compound; space group; system; functional; remark; average volume per atom [Å³ per atom]
Cs-Zn-Bi compound CsZnBi; P4/nmm; -; PBEsol+D3(BJ); -; 31.6
Li5PS4Cl2; Amm2; under uniaxial strain of -4.5% in the [010] direction; PBEsol; -; 17.7
LaCaPS; R-3m; -; PET-MAD-S 1.6 (machine-learned potential); -; 27.4
ordered Mg0.5Zn0.5GaAlO4; Imm2; (001) in-plane biaxial strain of -1%; HSE06; -; 9.8
InAl4AsPSb3; P1; -; PBEsol; -; 26.8
Fe-Ni compound Fe3Ni5; P4/mmm; P = 3 GPa; r²SCAN; -; 10.8
Co2Pt5Ir3Si5; R3m; -; PBEsol; -; 15.2
VPt2S6; R-3; spins alternating (0001) planes; r2SCAN+rVV10; -; 18.4
Mo-Ni compound MoNi7; Fm-3m; (001) in-plane biaxial strain of -3%; MACE-MPA-0 (machine-learned potential); -; 11.1
Zr2PtNiSi2; R3m; -; PBEsol; -; 17.3
In5B2P5As2; Imm2; -; r²SCAN; -; 21.9
Ge2H7N3O2; P-1; -; rVV10; -; 10.8
cubic ScPb2TaO6; Fm-3m; at 3 GPa; r²SCAN; -; 13.3
U-Pt-Sn compound UPt4Sn; F-43m; -; HSE06; -; 18.2
Ti-Rh-Cu compound TiRhCu2; I4/mmm; under uniaxial strain of +3% in the [100] direction; r²SCAN; -; 13.1
MgPb4SSe4; I4/m; at 1.5 GPa; BEEF-vdW; -; 27.7
Sn3Ge12Pb; P3m1; under uniaxial strain of -0.5% in the [11-20] direction; r²SCAN; -; 26.1
HfZrPt2AlBi; I-4; under uniaxial strain of +1% in the [001] direction; PET-OMAD-S+D3(BJ) (machine-learned potential); -; 20.3
tungsten tin sulfide (WSnS4); P-6m2; -; rev-vdW-DF2; -; 20.1
Co-Pt-Ni compound Co2Pt2Ni; Imm2; -; EAM (force field); -; 12.5
Cr-Mn-Ir-Ni compound CrMnIrNi; Pmmm; -; PET-OMat-S (machine-learned potential); not the ground state; 12.4
B6P3NSb2; P3m1; -; r²SCAN; -; 12.9
HfAlN; P4/nmm; -; r2SCAN+rVV10; -; 13.2
Hf-Pt-Ga-Bi compound Hf2Pt2GaBi; P-4m2; -; HSE06; -; 20.8